PBE0-D3(BJ)/SMD//B3LYP-D4 predicts that the aqueous-phase reaction in which HO2⁻ oxidizes the Ge-Ge bond of the germanium model cluster Ge(OH)3-GeH3 (multistep oxidation in 1 M etchant with 3 extra explicit solvent waters) (remark: this method missed its lab check; ωB97M-V's barriers for Ge and SiGe are far above those from measured etch rates) has a Gibbs energy barrier at 25 °C (largest rise from the reactants or any minimum reached first) of 59.5 kJ/mol and a log10 of the Eyring rate per bond in s⁻¹ (25 °C, 1 mol/L of etchant) of 2.4.